Simulation summary

Compound & Space group & Case & Method & Remark & Result \\
\hline
orthorhombic Mg3Hf2TiIr3Ga3 & Imm2, orthorhombic & biaxial ε_∥ = +2.4%, (001) plane & GGA-PBEsol & doubtful & mean electronic relative permittivity 20.50; long-wavelength refractive index (mean over directions) 4.528 \\
orthorhombic NaIn2I3 & Immm, orthorhombic & - & EV93 & - & mean electronic relative permittivity 5.255; long-wavelength refractive index (mean over directions) 2.292 \\
monoclinic RbHS (rubidium hydrogen sulfide) & P21/m, monoclinic & - & GGA-PBEsol & - & mean electronic relative permittivity 2.914; long-wavelength refractive index (mean over directions) 1.707 \\
triclinic ScAl4Sb3P2 & P1, triclinic & - & GGA-PBEsol & doubtful & mean electronic relative permittivity 11.64; long-wavelength refractive index (mean over directions) 3.411 \\
rhombohedral YInSe3 & R3c, rhombohedral & - & r2SCAN meta-GGA & - & mean electronic relative permittivity 8.358; long-wavelength refractive index (mean over directions) 2.891 \\
tetragonal SrSnN2 & I-42d, tetragonal & - & PBEsol+D3(BJ)-ATM & doubtful & mean electronic relative permittivity 6.572; long-wavelength refractive index (mean over directions) 2.563 \\
rhombohedral CaGa2Bi2O7 & R32, rhombohedral & - & r2SCAN+D3(BJ) & - & mean electronic relative permittivity 3.750; long-wavelength refractive index (mean over directions) 1.937; birefringence (extraordinary less ordinary index) -0.171 \\
rhombohedral Sr2BiNbO6 & R-3, rhombohedral & - & GGA-PBEsol & - & mean electronic relative permittivity 5.950; long-wavelength refractive index (mean over directions) 2.439; birefringence (extraordinary less ordinary index) -0.028; lowest optical phonon at the zone centre (negative if imaginary) 13.85 cm⁻¹ \\
MgZn5S4Se2 & P3m1 & - & DFT-LDA & - & mean electronic relative permittivity 6.164; long-wavelength refractive index (mean over directions) 2.483; birefringence (extraordinary less ordinary index) -0.010 \\
monoclinic Ca2MgTeS2 & C2/c, monoclinic & - & r2SCAN+D3(BJ)-ATM & - & mean electronic relative permittivity 5.274; long-wavelength refractive index (mean over directions) 2.296 \\
orthorhombic Ba2SnS4 & Ama2, orthorhombic & - & GGA-PBEsol & - & mean electronic relative permittivity 5.369; long-wavelength refractive index (mean over directions) 2.317 \\
tetragonal NbN (niobium mononitride) & I41md, tetragonal & - & GGA-PBEsol & doubtful & mean electronic relative permittivity 24.35; long-wavelength refractive index (mean over directions) 4.935 \\
orthorhombic BaPb3S4 & Cmmm, orthorhombic & uniaxial ε_[010] = +1.6%, ε_⊥ = 0 & GGA-PBEsol & doubtful & mean electronic relative permittivity 11.86; long-wavelength refractive index (mean over directions) 3.443 \\
orthorhombic ScAsO4 (scandium orthoarsenate) & Pbcn, orthorhombic & - & GAM & - & mean electronic relative permittivity 4.469; long-wavelength refractive index (mean over directions) 2.114 \\
tetragonal ordered AlP0.5As0.5 & P-4m2, tetragonal & under an applied pressure of 4 GPa & GGA-PBEsol & doubtful & mean electronic relative permittivity 8.819; long-wavelength refractive index (mean over directions) 2.970 \\
Na2LiInBr2Cl4 & P1 & - & r2SCAN+D3(BJ)-ATM & - & mean electronic relative permittivity 2.782; long-wavelength refractive index (mean over directions) 1.668 \\
monoclinic Be2Zn2TeS3 & Pm, monoclinic & - & r2SCAN meta-GGA & - & mean electronic relative permittivity 5.796; long-wavelength refractive index (mean over directions) 2.408 \\
tetragonal HfZr2SiO8 & I-42m, tetragonal & under an applied pressure of 20 GPa & r2SCAN+D3(BJ)-ATM & - & mean electronic relative permittivity 4.511; long-wavelength refractive index (mean over directions) 2.124; birefringence (extraordinary less ordinary index) -0.063 \\
monoclinic RbKAs2F8 & C2, monoclinic & - & r2SCAN meta-GGA & - & mean electronic relative permittivity 2.132; long-wavelength refractive index (mean over directions) 1.460 \\
tetragonal B2PAs & I-42d, tetragonal & uniaxial ε_[110] = -4.5%, ε_⊥ = 0 & GGA-PBEsol & doubtful & mean electronic relative permittivity 9.700; long-wavelength refractive index (mean over directions) 3.115 \\
tetragonal ZnBeSe2 & I-42d, tetragonal & - & r2SCAN+D3(BJ)-ATM & - & mean electronic relative permittivity 6.003; long-wavelength refractive index (mean over directions) 2.450; birefringence (extraordinary less ordinary index) -0.032 \\
tetragonal Li2AgPS4 & I-42m, tetragonal & - & r2SCAN meta-GGA & - & mean electronic relative permittivity 4.870; long-wavelength refractive index (mean over directions) 2.207; birefringence (extraordinary less ordinary index) -0.182 \\
Ba6ZrSe6S2 & I4/mmm & - & GGA-PBEsol & - & mean electronic relative permittivity 5.427; long-wavelength refractive index (mean over directions) 2.330; birefringence (extraordinary less ordinary index) -0.003 \\
orthorhombic Na2LiTlI4 & Cmmm, orthorhombic & - & r2SCAN meta-GGA & - & mean electronic relative permittivity 3.891; long-wavelength refractive index (mean over directions) 1.973 \\
rhombohedral KZn2BO3Br2 & R32, rhombohedral & - & r2SCAN+D3(BJ) & - & mean electronic relative permittivity 2.558; long-wavelength refractive index (mean over directions) 1.599; birefringence (extraordinary less ordinary index) 0.036 \\
ZnAl2SnN4 & Pm & - & GGA-PBEsol & doubtful & mean electronic relative permittivity 6.128; long-wavelength refractive index (mean over directions) 2.475 \\
tetragonal Na2AgBr3 & I4/mmm, tetragonal & - & r2SCAN meta-GGA & - & mean electronic relative permittivity 3.448; long-wavelength refractive index (mean over directions) 1.857; birefringence (extraordinary less ordinary index) -0.039 \\
monoclinic ZrHf2O6 & Cm, monoclinic & - & r2SCAN+D3(BJ)-ATM & - & mean electronic relative permittivity 4.356; long-wavelength refractive index (mean over directions) 2.087 \\
orthorhombic NaCuSe & Cmcm, orthorhombic & - & DFT-LDA & - & mean electronic relative permittivity 6.425; long-wavelength refractive index (mean over directions) 2.535 \\
monoclinic Sc2SiGeO7 & Cm, monoclinic & -2.25% biaxial strain in (001), no Poisson relaxation & AK13 & - & mean electronic relative permittivity 3.365; long-wavelength refractive index (mean over directions) 1.835 \\
K2SO3 & P-3m1 & - & GGA-PBEsol & - & mean electronic relative permittivity 2.531; long-wavelength refractive index (mean over directions) 1.591; birefringence (extraordinary less ordinary index) -0.036 \\
K2SrSnTe4 & I-42m & -0.75% uniaxial strain along [100] & GGA-PBEsol & doubtful & mean electronic relative permittivity 7.445; long-wavelength refractive index (mean over directions) 2.729 \\